Computed values

When Al2Ge2O7 [C2/c] (temperature: 300, mass of: O, mass: 73.0) is calculated with Boltzmann equation in the hybrid HSE06, with O's mass set to 73, the mean lattice thermal conductivity at 300 K by the Boltzmann equation in HSE06, with one element's mass changed is 6.56 W/(m K), the lattice thermal conductivity in its best direction at 300 K by the Boltzmann equation in HSE06, with one element's mass changed is 7.06 W/(m K), the lattice thermal conductivity in its worst direction at 300 K by the Boltzmann equation in HSE06, with one element's mass changed is 6.07 W/(m K), the ratio of the best direction's lattice thermal conductivity to the worst's at 300 K by the Boltzmann equation in HSE06, with one element's mass changed is 1.16, the mean lattice thermal conductivity with one isotope of each element at 300 K by the Boltzmann equation in HSE06, with one element's mass changed is 6.60 W/(m K) and the mean width of the phonons, as a share of their frequency, at 300 K by the Boltzmann equation in HSE06, with one element's mass changed is 1.12 %. When Nb2CaO4 [Pbcm] (temperature: 300, mass of: Nb, mass: 45.0) is calculated with Boltzmann equation in the hybrid HSE06, with Nb's mass set to 45, the mean lattice thermal conductivity at 300 K by the Boltzmann equation in HSE06, with one element's mass changed is 23.86 W/(m K), the lattice thermal conductivity in its best direction at 300 K by the Boltzmann equation in HSE06, with one element's mass changed is 31.84 W/(m K), the lattice thermal conductivity in its worst direction at 300 K by the Boltzmann equation in HSE06, with one element's mass changed is 11.06 W/(m K), the ratio of the best direction's lattice thermal conductivity to the worst's at 300 K by the Boltzmann equation in HSE06, with one element's mass changed is 2.88, the mean lattice thermal conductivity with one isotope of each element at 300 K by the Boltzmann equation in HSE06, with one element's mass changed is 24.37 W/(m K) and the mean width of the phonons, as a share of their frequency, at 300 K by the Boltzmann equation in HSE06, with one element's mass changed is 0.57 %. We ran Boltzmann equation in the hybrid HSE06, with Ba's mass set to 40.1 on Ba3Ca2Si2N6 [C2/c] (temperature: 300, mass of: Ba, mass: 40.1) and found that its mean lattice thermal conductivity at 300 K by the Boltzmann equation in HSE06, with one element's mass changed is 3.57 W/(m K), its lattice thermal conductivity in its best direction at 300 K by the Boltzmann equation in HSE06, with one element's mass changed is 4.47 W/(m K), its lattice thermal conductivity in its worst direction at 300 K by the Boltzmann equation in HSE06, with one element's mass changed is 3.08 W/(m K), its ratio of the best direction's lattice thermal conductivity to the worst's at 300 K by the Boltzmann equation in HSE06, with one element's mass changed is 1.45, its mean lattice thermal conductivity with one isotope of each element at 300 K by the Boltzmann equation in HSE06, with one element's mass changed is 3.59 W/(m K) and its mean width of the phonons, as a share of their frequency, at 300 K by the Boltzmann equation in HSE06, with one element's mass changed is 1.66 %. When Cd2MgSe2S [Cmc2_1] (temperature: 300, mass of: Cd, mass: 200.6) is calculated with Boltzmann equation in the hybrid HSE06, with Cd's mass set to 200.6, the mean lattice thermal conductivity at 300 K by the Boltzmann equation in HSE06, with one element's mass changed is 4.49 W/(m K), the lattice thermal conductivity in its best direction at 300 K by the Boltzmann equation in HSE06, with one element's mass changed is 4.84 W/(m K), the lattice thermal conductivity in its worst direction at 300 K by the Boltzmann equation in HSE06, with one element's mass changed is 4.23 W/(m K), the ratio of the best direction's lattice thermal conductivity to the worst's at 300 K by the Boltzmann equation in HSE06, with one element's mass changed is 1.15, the mean lattice thermal conductivity with one isotope of each element at 300 K by the Boltzmann equation in HSE06, with one element's mass changed is 4.58 W/(m K) and the mean width of the phonons, as a share of their frequency, at 300 K by the Boltzmann equation in HSE06, with one element's mass changed is 1.70 %. When HgCu2SiTe2Se2 [Fmm2] (temperature: 300, mass of: Hg, mass: 65.0) is calculated with Boltzmann equation in the hybrid HSE06, with Hg's mass set to 65, the mean lattice thermal conductivity at 300 K by the Boltzmann equation in HSE06, with one element's mass changed is 1.34 W/(m K), the lattice thermal conductivity in its best direction at 300 K by the Boltzmann equation in HSE06, with one element's mass changed is 1.51 W/(m K), the lattice thermal conductivity in its worst direction at 300 K by the Boltzmann equation in HSE06, with one element's mass changed is 1.23 W/(m K), the ratio of the best direction's lattice thermal conductivity to the worst's at 300 K by the Boltzmann equation in HSE06, with one element's mass changed is 1.23, the mean lattice thermal conductivity with one isotope of each element at 300 K by the Boltzmann equation in HSE06, with one element's mass changed is 1.35 W/(m K) and the mean width of the phonons, as a share of their frequency, at 300 K by the Boltzmann equation in HSE06, with one element's mass changed is 5.66 %. When Ni4MgO8 [R-3m] (temperature: 300, mass of: Mg, mass: 200.0) is calculated with Boltzmann equation in the hybrid HSE06, with Mg's mass set to 200 (remark: without scattering by spins, k-mesh untested), the mean lattice thermal conductivity at 300 K by the Boltzmann equation in HSE06, with one element's mass changed is 18.61 W/(m K), the lattice thermal conductivity in its best direction at 300 K by the Boltzmann equation in HSE06, with one element's mass changed is 24.43 W/(m K), the lattice thermal conductivity in its worst direction at 300 K by the Boltzmann equation in HSE06, with one element's mass changed is 6.98 W/(m K), the ratio of the best direction's lattice thermal conductivity to the worst's at 300 K by the Boltzmann equation in HSE06, with one element's mass changed is 3.50, the mean lattice thermal conductivity with one isotope of each element at 300 K by the Boltzmann equation in HSE06, with one element's mass changed is 19.85 W/(m K) and the lattice thermal conductivity along a at 300 K by the Boltzmann equation in HSE06, with one element's mass changed is 24.43 W/(m K). When tetragonal Cr2CuO4 [I4_1/amd] (temperature: 300, grain: 20, mass of: Cu, mass: 24.0) is calculated with Boltzmann equation in the hybrid HSE06, with Cu's mass set to 24 (remark: without scattering by spins), the mean lattice thermal conductivity at 300 K by the Boltzmann equation in HSE06, with one element's mass changed is 9.62 W/(m K), the lattice thermal conductivity in its best direction at 300 K by the Boltzmann equation in HSE06, with one element's mass changed is 10.60 W/(m K), the lattice thermal conductivity in its worst direction at 300 K by the Boltzmann equation in HSE06, with one element's mass changed is 7.66 W/(m K), the ratio of the best direction's lattice thermal conductivity to the worst's at 300 K by the Boltzmann equation in HSE06, with one element's mass changed is 1.38, the mean lattice thermal conductivity with one isotope of each element at 300 K by the Boltzmann equation in HSE06, with one element's mass changed is 9.65 W/(m K) and the lattice thermal conductivity along a at 300 K by the Boltzmann equation in HSE06, with one element's mass changed is 10.60 W/(m K). When InLa3Te2 [Immm] (temperature: 300, mass of: In, mass: 127.6) is calculated with Boltzmann equation in the hybrid HSE06, with In's mass set to 127.6 (remark: without scattering by electrons; metallic, and in good metals electrons carry most of the heat; the lattice part leaves out scattering by electrons, so may be too high), the mean lattice thermal conductivity at 300 K by the Boltzmann equation in HSE06, with one element's mass changed is 13.79 W/(m K), the lattice thermal conductivity in its best direction at 300 K by the Boltzmann equation in HSE06, with one element's mass changed is 19.18 W/(m K), the lattice thermal conductivity in its worst direction at 300 K by the Boltzmann equation in HSE06, with one element's mass changed is 11.05 W/(m K), the ratio of the best direction's lattice thermal conductivity to the worst's at 300 K by the Boltzmann equation in HSE06, with one element's mass changed is 1.74, the mean lattice thermal conductivity with one isotope of each element at 300 K by the Boltzmann equation in HSE06, with one element's mass changed is 13.96 W/(m K) and the lattice thermal conductivity along a at 300 K by the Boltzmann equation in HSE06, with one element's mass changed is 11.14 W/(m K). We ran Boltzmann equation in the hybrid HSE06, with O's mass set to 78 on orthorhombic CrVO4 [Cmcm] (temperature: 300, grain: 50, mass of: O, mass: 78.0) (remark: without scattering by spins) and found that its mean lattice thermal conductivity at 300 K by the Boltzmann equation in HSE06, with one element's mass changed is 15.37 W/(m K), its lattice thermal conductivity in its best direction at 300 K by the Boltzmann equation in HSE06, with one element's mass changed is 16.04 W/(m K), its lattice thermal conductivity in its worst direction at 300 K by the Boltzmann equation in HSE06, with one element's mass changed is 14.97 W/(m K), its ratio of the best direction's lattice thermal conductivity to the worst's at 300 K by the Boltzmann equation in HSE06, with one element's mass changed is 1.07, its mean lattice thermal conductivity with one isotope of each element at 300 K by the Boltzmann equation in HSE06, with one element's mass changed is 15.44 W/(m K) and its lattice thermal conductivity along a at 300 K by the Boltzmann equation in HSE06, with one element's mass changed is 16.04 W/(m K). When MnBaTeO6 [P312] (temperature: 300, mass of: Ba, mass: 40.0) is calculated with Boltzmann equation in the hybrid HSE06, with Ba's mass set to 40 (remark: without scattering by spins), the mean lattice thermal conductivity at 300 K by the Boltzmann equation in HSE06, with one element's mass changed is 10.51 W/(m K), the lattice thermal conductivity in its best direction at 300 K by the Boltzmann equation in HSE06, with one element's mass changed is 13.47 W/(m K), the lattice thermal conductivity in its worst direction at 300 K by the Boltzmann equation in HSE06, with one element's mass changed is 4.59 W/(m K), the ratio of the best direction's lattice thermal conductivity to the worst's at 300 K by the Boltzmann equation in HSE06, with one element's mass changed is 2.94, the mean lattice thermal conductivity with one isotope of each element at 300 K by the Boltzmann equation in HSE06, with one element's mass changed is 10.63 W/(m K) and the lattice thermal conductivity along a at 300 K by the Boltzmann equation in HSE06, with one element's mass changed is 13.47 W/(m K). We ran Boltzmann equation in the hybrid HSE06, with Mg's mass set to 112.4 on BeMgSe2 [I-42d] (temperature: 300, mass of: Mg, mass: 112.4) and found that its mean lattice thermal conductivity at 300 K by the Boltzmann equation in HSE06, with one element's mass changed is 8.93 W/(m K), its lattice thermal conductivity in its best direction at 300 K by the Boltzmann equation in HSE06, with one element's mass changed is 9.35 W/(m K), its lattice thermal conductivity in its worst direction at 300 K by the Boltzmann equation in HSE06, with one element's mass changed is 8.09 W/(m K), its ratio of the best direction's lattice thermal conductivity to the worst's at 300 K by the Boltzmann equation in HSE06, with one element's mass changed is 1.16, its mean lattice thermal conductivity with one isotope of each element at 300 K by the Boltzmann equation in HSE06, with one element's mass changed is 9.48 W/(m K) and its mean width of the phonons, as a share of their frequency, at 300 K by the Boltzmann equation in HSE06, with one element's mass changed is 0.70 %. When cation-ordered orthorhombic TiZnN2 (temperature: 300, mass of: N, mass: 7.0) is calculated with Boltzmann equation in the hybrid HSE06, with N's mass set to 7, the mean lattice thermal conductivity at 300 K by the Boltzmann equation in HSE06, with one element's mass changed is 29.32 W/(m K), the lattice thermal conductivity in its best direction at 300 K by the Boltzmann equation in HSE06, with one element's mass changed is 29.63 W/(m K), the lattice thermal conductivity in its worst direction at 300 K by the Boltzmann equation in HSE06, with one element's mass changed is 29.08 W/(m K), the ratio of the best direction's lattice thermal conductivity to the worst's at 300 K by the Boltzmann equation in HSE06, with one element's mass changed is 1.02, the mean lattice thermal conductivity with one isotope of each element at 300 K by the Boltzmann equation in HSE06, with one element's mass changed is 31.11 W/(m K) and the mean width of the phonons, as a share of their frequency, at 300 K by the Boltzmann equation in HSE06, with one element's mass changed is 0.77 %. We ran Boltzmann equation in the hybrid HSE06, with Be's mass set to 65.4 on BeZnSe2 [I-42d] (temperature: 300, mass of: Be, mass: 65.4) and found that its mean lattice thermal conductivity at 300 K by the Boltzmann equation in HSE06, with one element's mass changed is 18.33 W/(m K), its lattice thermal conductivity in its best direction at 300 K by the Boltzmann equation in HSE06, with one element's mass changed is 18.61 W/(m K), its lattice thermal conductivity in its worst direction at 300 K by the Boltzmann equation in HSE06, with one element's mass changed is 17.78 W/(m K), its ratio of the best direction's lattice thermal conductivity to the worst's at 300 K by the Boltzmann equation in HSE06, with one element's mass changed is 1.05, its mean lattice thermal conductivity with one isotope of each element at 300 K by the Boltzmann equation in HSE06, with one element's mass changed is 19.25 W/(m K) and its mean width of the phonons, as a share of their frequency, at 300 K by the Boltzmann equation in HSE06, with one element's mass changed is 0.57 %. We ran Boltzmann equation in the hybrid HSE06, with Sn's mass set to 300 on SnSr4N4 [P-1] (temperature: 300, mass of: Sn, mass: 300.0) and found that its mean lattice thermal conductivity at 300 K by the Boltzmann equation in HSE06, with one element's mass changed is 2.71 W/(m K), its lattice thermal conductivity in its best direction at 300 K by the Boltzmann equation in HSE06, with one element's mass changed is 3.23 W/(m K), its lattice thermal conductivity in its worst direction at 300 K by the Boltzmann equation in HSE06, with one element's mass changed is 2.34 W/(m K), its ratio of the best direction's lattice thermal conductivity to the worst's at 300 K by the Boltzmann equation in HSE06, with one element's mass changed is 1.38, its mean lattice thermal conductivity with one isotope of each element at 300 K by the Boltzmann equation in HSE06, with one element's mass changed is 2.72 W/(m K) and its mean width of the phonons, as a share of their frequency, at 300 K by the Boltzmann equation in HSE06, with one element's mass changed is 2.89 %. When Na2BaGeO4 [I-42m] (temperature: 300, mass of: Na, mass: 6.9) is calculated with Boltzmann equation in the hybrid HSE06, with Na's mass set to 6.9, the mean lattice thermal conductivity at 300 K by the Boltzmann equation in HSE06, with one element's mass changed is 2.44 W/(m K), the lattice thermal conductivity in its best direction at 300 K by the Boltzmann equation in HSE06, with one element's mass changed is 2.57 W/(m K), the lattice thermal conductivity in its worst direction at 300 K by the Boltzmann equation in HSE06, with one element's mass changed is 2.17 W/(m K), the ratio of the best direction's lattice thermal conductivity to the worst's at 300 K by the Boltzmann equation in HSE06, with one element's mass changed is 1.19, the mean lattice thermal conductivity with one isotope of each element at 300 K by the Boltzmann equation in HSE06, with one element's mass changed is 2.44 W/(m K) and the mean width of the phonons, as a share of their frequency, at 300 K by the Boltzmann equation in HSE06, with one element's mass changed is 4.14 %. We ran Boltzmann equation in the hybrid HSE06, with Mg's mass set to 65.4 on MgZn3S4 [P-43m] (temperature: 300, mass of: Mg, mass: 65.4) and found that its mean lattice thermal conductivity at 300 K by the Boltzmann equation in HSE06, with one element's mass changed is 27.99 W/(m K), its lattice thermal conductivity in its best direction at 300 K by the Boltzmann equation in HSE06, with one element's mass changed is 27.99 W/(m K), its lattice thermal conductivity in its worst direction at 300 K by the Boltzmann equation in HSE06, with one element's mass changed is 27.99 W/(m K), its ratio of the best direction's lattice thermal conductivity to the worst's at 300 K by the Boltzmann equation in HSE06, with one element's mass changed is 1.00, its mean lattice thermal conductivity with one isotope of each element at 300 K by the Boltzmann equation in HSE06, with one element's mass changed is 30.24 W/(m K) and its mean width of the phonons, as a share of their frequency, at 300 K by the Boltzmann equation in HSE06, with one element's mass changed is 1.85 %.